| Crystal | Space group | Case | Method | Change of volume by one atom of Al on Cr's site [Å³] |
|---|---|---|---|---|
| Cr | Pm-3n | dilute Al solute | r²SCAN | 1.9 |